| Compound | Symmetry | Case | Method | Remark | Energy of the pair relative to the two isolated defects [eV] |
|---|---|---|---|---|---|
| GaN<sub>8</sub>Si<sub>5</sub> | No. 6 | close pair | PET-OMat-S (machine-learned potential) | - | 1.322 |
| Ge9Si25P2 | Cm | close pair | DFT-PBEsol | doubtful | 0.031 |
| Al<sub>5</sub>GeH<sub>18</sub> | No. 5 | far pair | DFT-PBEsol | - | -0.586 |
| Na5MgAg2O4 | C2 | close pair | DFT-PBE | doubtful: it includes the strain energy of another functional's geometry | -0.135 |
| Ge<sub>3</sub>N<sub>7</sub>SeSi<sub>3</sub> | No. 1 | middle pair | DFT-PBEsol | - | -2.659 |
| C<sub>8</sub>NSi<sub>9</sub> | No. 160 | far pair | optB88-vdW | doubtful: it includes the strain energy of another functional's geometry | -0.054 |
| Si8C7N | P-4m2 | far pair | PET-OMat-S+D3(BJ) (machine-learned potential) | - | 1.014 |
| BiSi<sub>15</sub> | No. 2 | close pair | GFN1-xTB (tight binding) | - | -0.030 |